Computed values

With DFT-PBEsol, we obtain for RuCuAl2 (space group P4/mmm) a density of states N(E) averaged over approximately EF ± 0.2 eV of 0.302 states/eV per atom, a mean Fermi speed of 6.515 10⁵ m/s, a VRH shear modulus G of 90.94 GPa, an E_Hill of 231.7 GPa, an elastic stiffness c11 of 267.6 GPa and an elastic stiffness c12 of 125.9 GPa.

With WC, we obtain for the Mn-Fe-Pt compound Mn₂Fe₃Pt₅ (space group P4/mmm, #123) (remark: not the ground state) a density of states N(E) averaged over approximately EF ± 0.2 eV of 0.778 states/eV per atom, a DOS spin polarization near EF of -18.59 % and a highest spin magnetic moment among all atomic sites of 3.498 Bohr magnetons.

Calculations on TlPtBiO₆ (thallium platinum bismuth oxide) (space group P312, #149) with DFT-PBEsol yield a density of states N(E) averaged over approximately EF ± 0.2 eV of 0.188 states/eV per atom.

With r2SCAN+SOC, we obtain for AlB2-type niobium diboride a density of states N(E) averaged over approximately EF ± 0.2 eV of 0.330 states/eV per atom.

Calculations on Al₃BN₂Sb₂ (space group Pm, #6) with r2SCAN+D3(BJ) yield a density of states N(E) averaged over approximately EF ± 0.2 eV of 0.232 states/eV per atom.

Calculations on the Li-Al compound Li₇Al (space group P1̄, #2) (on the lattice of Ag7Al) with HISS yield a density of states N(E) averaged over approximately EF ± 0.2 eV of 0.282 states/eV per atom.

With DFT (LDA), we obtain for Mo4Ir (space group I4/m) a density of states N(E) averaged over approximately EF ± 0.2 eV of 1.135 states/eV per atom.

With OFR2, we obtain for the Ni-Au-Ag-Bi compound Ni₃Au₂AgBi₂ (space group Amm2, #38) (on the lattice of Ni3Au2AgSn2) a density of states N(E) averaged over approximately EF ± 0.2 eV of 0.515 states/eV per atom.

With DFT-PBEsol, we obtain for W5Ge (space group Cmmm) a density of states N(E) averaged over approximately EF ± 0.2 eV of 0.700 states/eV per atom.

With hybrid DFT (HSE06), we obtain for RuPd₄CoSi₃ (ruthenium palladium cobalt silicide) (space group Amm2, #38) a density of states N(E) averaged over approximately EF ± 0.2 eV of 0.390 states/eV per atom.

With DFT (LDA), we obtain for nickel digermanide (NiGe₂) (space group Fm3̄m, #225) a density of states N(E) averaged over approximately EF ± 0.2 eV of 0.357 states/eV per atom, a mean Fermi speed of 8.102 10⁵ m/s, a VRH shear modulus G of 36.28 GPa, an E_Hill of 99.82 GPa, an elastic stiffness c11 of 178.9 GPa and an elastic stiffness c12 of 111.2 GPa.

With DFT-PBEsol, we obtain for Pd3Co2In2 (space group C2/m) a density of states N(E) averaged over approximately EF ± 0.2 eV of 0.875 states/eV per atom, a DOS spin polarization near EF of -51.35 % and a highest spin magnetic moment among all atomic sites of 1.540 Bohr magnetons.